Computed values

formula & symmetry & theory & remark & result \\
\hline
Ti$_{4}$NbRh$_{5}$ & P4/mmm & DFT-r2SCAN & - & enthalpy of formation -0.74 eV/atom \\
Li$_{2}$PbO$_{3}$ & C2/c & DFT-r2SCAN & - & CBM effective mass 0.38 mₑ \\
Fe$_{5}$CuAl$_{6}$ & Cmmm & DFT-r2SCAN & - & rigidity modulus 79.3 GPa; elastic modulus 199 GPa; Poisson's ratio ν 0.26; crystallographic density D$_{x}$ 5.48 g cm⁻³; bulk modulus B 136 GPa; A^U 1.1 \\
BaMg2GaGe & I4mm & DFT-r2SCAN & metallic, and in good metals electrons carry most of the heat & B/G 1.24; longitudinal sound velocity v$_{L}$ 4.67 km/s; transverse elastic wave velocity v$_{t}$ 2.91 km/s; Debye velocity 3.21 km/s; Debye temperature 326 K; κ$_{L}$,min 0.68 W/(m·K) \\
Ti$_{3}$FeCo$_{4}$ & P4/mmm & DFT-r2SCAN & - & μ_Fe 3.16 μB \\
Sr$_{2}$Ca$_{2}$Mn$_{3}$TiO$_{12}$ & Pm & r2SCAN+U & - & electron DOS effective mass 1.6 mₑ; conduction band effective density of states N$_{c}$ at 300 K 4.9e+19 cm^-3; CB1–CB2 separation within the CBM spin channel 0.00 eV; effective mass of a hole (m*$_{h}$) 2.4 mₑ; density-of-states mass m$_{d}$* for holes 3.4 mₑ; effective DOS N$_{v}$ (T = 300 K) 1.6e+20 cm^-3 \\
Li$_{3}$TlMg$_{4}$F$_{12}$ & Im$\bar{3}$ & DFT-r2SCAN & - & electron occupation of the 6s subshell per thallium atom 1.9; band center ε_6s − E$_{VBM}$ of occupied Tl states -2.01 eV; electron occupation of the 6p subshell per thallium atom 0.5; band center ε_6p − E$_{VBM}$ of occupied Tl states -4.22 eV; electron occupation of the 2p subshell per fluorine atom 5.8; band center ε_2p − E$_{VBM}$ of occupied F states -3.70 eV \\
NaLiGaBr3 & P21/m & r2SCAN+rVV10 & - & electron DOS effective mass 0.92 mₑ; conduction band effective density of states N$_{c}$ at 300 K 2.2e+19 cm^-3; energy difference between the first and second conduction bands 0.49 eV; effective mass of a hole (m*$_{h}$) 2.4 mₑ; density-of-states mass m$_{d}$* for holes 3.8 mₑ; effective DOS N$_{v}$ (T = 300 K) 1.8e+20 cm^-3 \\
C$_{16}$H$_{9}$NO$_{2}$S & P$\bar{1}$ & r2SCAN+rVV10 & - & energy offset between the first and second valence bands 0.19 eV \\
Ba$_{2}$Mg$_{6}$ZnIn & R$\bar{3}$m & DFT-r2SCAN & - & DOS at the Fermi level 0.46 per eV per atom \\
Y$_{2}$PdGe$_{3}$ & Pmm2 & DFT-r2SCAN & - & free-carrier plasma frequency 3.81 eV; Fermi velocity v$_{F}$ (rms) 5.77 ×10⁵ m/s; λ × ρ$_{0}$ 21.5 ×10⁻¹⁶ Ω m²; ω$_{p}$,min 3.14 eV; ω$_{p}$,max 4.32 eV; ρ × λ (best axis) 17.8 ×10⁻¹⁶ Ω m² \\
Zn2Fe(PO4)2·4H2O & P21/c & r2SCAN+U & - & B/G 2.29; longitudinal sound velocity v$_{L}$ 5.35 km/s; transverse elastic wave velocity v$_{t}$ 2.81 km/s; Debye velocity 3.14 km/s; Debye temperature 442 K; κ$_{L}$,min 1.4 W/(m·K) \\